1. breaking of the Ge-O bond in a cluster model of GeO$_2$, GeCl$_2$(OH)-OGeH$_3$, by HF with H$_3$O⁺ participation in the aqueous phase, 3 additional explicit water molecules, 1 M preassociated etchant, associative pathway: LC-ωPBE-D3(BJ)/SMD//B3LYP-D4 (remark: this method missed its lab check) complexation free energy at 25 °C (reactant complex minus separated reactants) 29.5 kJ mol⁻¹, free energy of TS1 (Ge–F formation with H transfer) relative to the isolated reactants at 25 °C 47.0 kJ mol⁻¹, ΔG(INT1, adduct) at 25 °C relative to separated reactants 36.1 kJ mol⁻¹, Gibbs free energy change from the separated reactants to the second intermediate, an adduct, at 25 °C 19.6 kJ mol⁻¹, G(product complex) − G(separated reactants) at 25 °C 25.4 kJ mol⁻¹
2. the aqueous cleavage of the Si-O bond of SiH(OSiH3)2-OSiH3 (a cluster model of hydrogen silsesquioxane) by water, 3 further explicit waters, in pure water, associative path: ωB97M-V/C-PCM//B3LYP-D4 (remark: this method missed its lab check) complexation free energy at 25 °C (reactant complex minus separated reactants) 31.5 kJ mol⁻¹, ΔG‡(TS1) vs. separated reactants (Si–O formation, 25 °C) 59.7 kJ mol⁻¹, ΔG(INT1, adduct) at 25 °C relative to separated reactants 60.2 kJ mol⁻¹, Gibbs free energy change from the separated reactants to the second intermediate, an adduct, at 25 °C 93.9 kJ mol⁻¹, G(product complex) − G(separated reactants) at 25 °C 36.6 kJ mol⁻¹